DFT results

PdGe<sub>64</sub> [R-3m], F interstitial | the study of a defect (r²SCAN, against HSE06's band edges) | defect's formation energy in mid-gap, under the growth that favours it: 1.09 eV | interstitial's formation energy in mid-gap, from its element: -2.19 eV
Bi<sub>2</sub>O<sub>2</sub>(SO<sub>4</sub>) [C2/c], Ge substituting for Bi | the study of a defect (r²SCAN, against HSE06's band edges) | defect's formation energy in mid-gap, under the growth that favours it: 1.99 eV
Al2Ge2O7 [C2/c], interstitial Mg | the study of a defect (r²SCAN, against HSE06's band edges) | defect's formation energy in mid-gap, under the growth that favours it: 1.11 eV | interstitial's formation energy in mid-gap, from its element: -2.46 eV
BeSnP2 [I-42d], Si on P's site | the study of a defect (r²SCAN, against HSE06's band edges) | defect's formation energy in mid-gap, under the growth that favours it: 1.89 eV